Formula; Symmetry; Method; Mean atomic volume [Å^3/atom]
BaPtBi; F-43m; r2SCAN+rVV10; 30.9
Rh2IrIn3; Immm, orthorhombic; r2SCAN; 16.6
Sc8Ti7N14; C2/m; r2SCAN; 10.8
Sc2Ru3Ga; Cmmm; r2SCAN; 15.3
CsSiF5; R3m, rhombohedral; r2SCAN+rVV10; 19.2
CsHf4N5; R-3m, rhombohedral; r2SCAN+rVV10; 13.6
PdPt2RhSe4I2F2; Pm; rev-vdW-DF2; 22.5
AlP; I-43d, cubic; r2SCAN; 19.8
K4CaI6; R-3c, rhombohedral; r2SCAN; 43.2
ReRuAlSi2; I4mm, tetragonal; r2SCAN; 13.1
Mg7Al22O40; C2, monoclinic; r2SCAN; 9.4
HgS3; C2; r2SCAN+rVV10; 23.6